Task: estimate the r2SCAN+rVV10 result for rhombohedral OsKCl6 in R-3.
Answer: mean Bader basin volume (K) 21.8 Å³, mean Bader basin volume (Os) 12.8 Å³ and mean Bader basin volume (Cl) 27.5 Å³

Q: What does r2SCAN+rVV10 give for rhombohedral ThCdBr6 in R-3?
A: The mean Bader basin volume (Cd) is 17.0 Å³, the mean Bader basin volume (Th) is 21.4 Å³ and the mean Bader basin volume (Br) is 36.8 Å³.

Q: What does r2SCAN give for monoclinic bismuth niobate (BiNbO4) in C2?
A: The mean Bader basin volume (Bi) is 20.3 Å³, the mean Bader basin volume (Nb) is 9.8 Å³ and the mean Bader basin volume (O) is 15.6 Å³.

Task: estimate the r2SCAN result for tetragonal ZnMnHf2 in P4/mmm.
Answer: mean Bader basin volume (Hf) 16.6 Å³, mean Bader basin volume (Mn) 19.2 Å³ and mean Bader basin volume (Zn) 18.8 Å³

Q: What does r2SCAN give for Y8Ge3Se4S in R-3m?
A: The mean Bader basin volume (Y) is 16.0 Å³, the mean Bader basin volume (Ge) is 34.0 Å³, the mean Bader basin volume (Se) is 32.9 Å³ and the mean Bader basin volume (S) is 29.3 Å³.

Task: estimate the r2SCAN result for orthorhombic silica (SiO2) in Imma.
Answer: mean Bader basin volume (Si) 2.7 Å³ and mean Bader basin volume (O) 18.5 Å³

Task: estimate the r2SCAN result for cubic Ru2TiSc in Fm-3m.
Answer: mean Bader basin volume (Sc) 9.4 Å³, mean Bader basin volume (Ti) 9.8 Å³ and mean Bader basin volume (Ru) 20.9 Å³

Q: What does r2SCAN give for CaScAuSn in F-43m?
A: The mean Bader basin volume (Ca) is 13.2 Å³, the mean Bader basin volume (Sc) is 13.2 Å³, the mean Bader basin volume (Au) is 31.7 Å³ and the mean Bader basin volume (Sn) is 34.7 Å³.

Task: estimate the r2SCAN+rVV10 result for orthorhombic Sn3SbSe2 in Pnma.
Answer: mean Bader basin volume (Sn) 24.8 Å³, mean Bader basin volume (Sb) 32.4 Å³ and mean Bader basin volume (Se) 30.6 Å³

Q: What does r2SCAN+rVV10 give for orthorhombic SnCa2S4 in Cmmm?
A: The mean Bader basin volume (Ca) is 13.2 Å³, the mean Bader basin volume (Sn) is 15.0 Å³ and the mean Bader basin volume (S) is 32.6 Å³.

Task: estimate the r2SCAN+rVV10 result for beta-zinc chloride in P2_1/c.
Answer: mean Bader basin volume (Zn) 12.3 Å³ and mean Bader basin volume (Cl) 29.7 Å³

Task: estimate the r2SCAN result for rhombohedral Pt3RhSc3 in R-3.
Answer: mean Bader basin volume (Sc) 9.9 Å³, mean Bader basin volume (Rh) 19.8 Å³ and mean Bader basin volume (Pt) 23.5 Å³